Simulation summary

Q: What does r2SCAN+rVV10 give for FeRuP₃ in No. 36?
A: The average volume per atom is 13.8 Å3/atom.